First-principles data

When AlScRb2F4Cl4 (I4/mmm) is calculated with r²SCAN, the bulk modulus is 51 GPa.
We ran HSE on Cs2PdTe2 (Pbam) and found that its bulk modulus is 21 GPa.
We ran SevenNet-l3i5 (machine-learned potential) on CdBeMgSe3 (Cc) and found that its bulk modulus is 53 GPa.
When Sr2AuP (R3m) is calculated with PET-OMat-S (machine-learned potential), the bulk modulus is 27 GPa.
We ran GGA-PBEsol on InNiY2 (P4/mmm) and found that its bulk modulus is 73 GPa.
When Sr4Sb2N (I4/mmm) is calculated with PET-OMat-S (machine-learned potential), the bulk modulus is 38 GPa.
We ran PET-OMAD-S+D3(BJ) (machine-learned potential) on HfPt2S6 (R-3) (remark: doubtful: it relaxed to a cell whose proportions differ from the given one's by over 8%) and found that its bulk modulus is 52 GPa.
We ran GGA-PBEsol on InScSi2O7 (C2) and found that its bulk modulus is 164 GPa.
When Ga2BaO4 (Fd-3m) is calculated with GGA-PBEsol, the bulk modulus is 135 GPa.
We ran GGA-PBEsol on GaCdZnLiSe4 (I-4) and found that its bulk modulus is 48 GPa.
When AlTlPo2 (I4/mcm) is calculated with r²SCAN, the bulk modulus is 24 GPa.
We ran GGA-PBEsol on AlAuHf (P-6m2) and found that its bulk modulus is 148 GPa.
When Ta4CN (C2/m) is calculated with MACE-MPA-0 (machine-learned potential), the bulk modulus is 277 GPa.
When ordered Sr1.5Ca1.5Sn5 (C2) is calculated with r²SCAN, the bulk modulus is 37 GPa.
When Rh4CoCr2V (I4/mmm) is calculated with SevenNet-0 (machine-learned potential), the bulk modulus is 214 GPa.
We ran GGA-PBEsol on W5Ta4 (P-3m1) and found that its bulk modulus is 272 GPa.
We ran GGA-PBEsol on PtCo3Rh (R3m) and found that its bulk modulus is 247 GPa.
When Al4Pt2Co (R-3m) is calculated with GGA-PBEsol, the bulk modulus is 171 GPa.
When InGaTeS5 (P1) is calculated with SevenNet-l3i5+D3(BJ) (machine-learned potential), the bulk modulus is 18 GPa.
When HfS3 (P21/m) is calculated with PET-MAD-S 1.6+D3(BJ) (machine-learned potential), the bulk modulus is 40 GPa.
When ordered Ba0.5Ca0.5P (P-6m2) is calculated with BEEF-vdW, the bulk modulus is 43 GPa.
We ran HSE on ordered Sr1.5Ca0.5RhAgN (Fmmm) and found that its bulk modulus is 68 GPa.
We ran HSE on La3Pt2Ge4 (C2/m) and found that its bulk modulus is 92 GPa.
We ran GGA-PBEsol on SrCaSi (F-43m) and found that its bulk modulus is 35 GPa.
When Pt2NiIrSc2 (C2/m) is calculated with PET-OMat-S (machine-learned potential), the bulk modulus is 175 GPa.
When LaRhGa4Si2 (P4/mmm) is calculated with PET-OMat-S (machine-learned potential), the bulk modulus is 86 GPa.
When Mg4Te3S (Cm) is calculated with r²SCAN, the bulk modulus is 41 GPa.
We ran MACE-MPA-0 (machine-learned potential) on GaLa2Te (R-3m) and found that its bulk modulus is 44 GPa.
When Mg2SeTe (R-3m) is calculated with PBEsol+D4, the bulk modulus is 59 GPa.
We ran PET-MAD-S 1.6 (machine-learned potential) on Ag2Pd5Zr (I4/mmm) and found that its bulk modulus is 129 GPa.
We ran SevenNet-0 (machine-learned potential) on ordered Ag2HgSnSe0.5S3.5 (P1) and found that its bulk modulus is 46 GPa.
We ran PET-OMat-S (machine-learned potential) on Cr12Pd3Rh (Fm-3) and found that its bulk modulus is 119 GPa.